Simulation summary

- Si0.5Ge0.5(100), with OH on each dimer's Si and H on its Ge, on alternate sides of the row, C atom (in C5H8O2; bonded to O and 2 C) of reacted acetylacetone (enol) (inserted into a surface Ge-Si bond), coverage 0.82 per nm²: HSE06 ΔSCF on r2SCAN+rVV10 geometries (remark: one random arrangement of the alloy; other products may be lower; less sure, as electrons probably drifted into a level that the hole pulls down) carbon 1s ionisation energy referred to the adsorbate-free surface's vacuum level after calibration against a single measured line 290.73 eV
- amorphous Al2O3 with 7.2 OH groups/nm², C atom (in C2H5; bonded to 2 H and C, and to Al of the surface) of reacted ZnEt2 (split into C2H5Zn (on O) and C2H5 (on Al)), at a coverage of 0.45/nm²: r2SCAN ΔSCF on r2SCAN+rVV10 geometries (remark: its lab check passed, but had no case like this; one small patch, and a learned potential made the glass; the surface is metastable, as it has a lower form; other products may be lower) carbon 1s ionisation energy referred to the adsorbate-free surface's vacuum level after calibration against a single measured line 288.04 eV
- bare Cu(111), C atom (bonded to 3 H and C; one of 4 alike) of intact adsorbed SiH3(NiPr2), coverage 1.14 per nm²: r2SCAN ΔSCF on r2SCAN+rVV10 geometries (remark: its lab check passed, but had no case like this; at best metastable, as a reacted form is lower; the hole is probably overscreened in this small cell) C 1s binding energy (referenced to the Fermi level, calibrated to one measured line) 284.58 eV
- bare RuAl(110), C atom (bonded to 2 H, C and Al, and to Ru of the surface; C-C 1.53 Å, C-Al 2.01 Å, C-surface Ru 2.52 Å) of intact adsorbed AlEt3, coverage 1.00 per nm²: PBEsol ΔSCF on r2SCAN+rVV10 geometries (remark: its lab check passed, but had no case like this) C 1s binding energy (referenced to the Fermi level, calibrated to one measured line) 283.55 eV
- silicon (100) surface (2×1) whose dimers each carry one hydrogen atom and one OH group, with all the groups on the same side of the row, C atom (in C2H4; bonded to 2 H and C, and to Si of the surface; one of 2 alike) of reacted C2H4 (inserted into a surface Si-Si bond), at a coverage of 0.85/nm²: HSE06 ΔSCF on r2SCAN+rVV10 geometries (remark: other products may be lower) carbon 1s ionisation energy referred to the adsorbate-free surface's vacuum level after calibration against a single measured line 288.63 eV
- clean (001)-oriented C54 TiSi2 surface, C atom (bonded to O and Co, and to 2 Si and Ti of the surface) of intact adsorbed CoCp(CO)2, at a coverage of 0.64/nm²: PBEsol ΔSCF on r2SCAN+rVV10 geometries (remark: its lab check passed, but had no case like this; the thin slab distorts; the surface is metastable, as it has a lower form; at best metastable, as a reacted form is lower; a bond of the surface opens) C 1s binding energy (referenced to the Fermi level, calibrated to one measured line) 284.49 eV
- pristine NiSi(010) in the Pnma setting with b as the smallest lattice parameter, C atom (bonded to 3 H, and to Ni of the surface) of intact adsorbed InMe3, at a coverage of 0.89/nm²: r2SCAN ΔSCF on r2SCAN+rVV10 geometries (remark: its lab check passed, but had no case like this; the thin slab distorts; the surface is metastable, as it has a lower form; partly dissociated, with a bond stretched by over 18%; at best metastable, as a reacted form is lower) C 1s binding energy (referenced to the Fermi level, calibrated to one measured line) 283.05 eV
- amorphous SiO2 with 4.1 OH groups/nm², C atom (in C6H16NSi; bonded to H, N and 2 C; one of 2 alike) of reacted SiH3(NiPr2) (split into C6H16NSi (on O) and H (on Si)), at a coverage of 0.69/nm²: HSE06 ΔSCF on r2SCAN+rVV10 geometries (remark: its lab check passed, but had no case like this; one small patch, and a learned potential made the glass; the surface is metastable, as it has a lower form; other products may be lower) carbon 1s ionisation energy referred to the adsorbate-free surface's vacuum level after calibration against a single measured line 291.60 eV